compound, symmetry, method, result
orthorhombic Zr3N4, "Pnma, No. 62", r²SCAN, NN Zr–N separation 2.08 Å
orthorhombic LuNiO3, "Imma, No. 74", r²SCAN, NN Ni–O separation 1.90 Å; NN Lu–O separation 2.17 Å
monoclinic HgNp2Br8, "C2/m, No. 12", r2SCAN+rVV10, NN Np–Br separation 2.67 Å; NN Hg–Br separation 3.28 Å
double perovskite BaLaMn2O6, -, r²SCAN, NN Mn–O separation 1.94 Å; NN La–O separation 2.66 Å; NN Ba–O separation 2.76 Å
rhombohedral BaLaRh, "R-3m, No. 166", r2SCAN+rVV10, NN La–Rh separation 2.79 Å; NN Ba–Rh separation 3.12 Å
CuHgSeBr, Pmma, r2SCAN+rVV10, NN Cu–Se separation 2.39 Å; NN Cu–Br separation 2.44 Å; NN Hg–Se separation 2.51 Å
monoclinic CsOH, "P21/m, No. 11", r2SCAN+rVV10, NN O–H separation 0.96 Å; NN Cs–O separation 2.89 Å
cubic NaAu2, "Fd-3m, No. 227", r²SCAN, Au–Au nearest-neighbor distance 2.77 Å; NN Na–Au separation 3.25 Å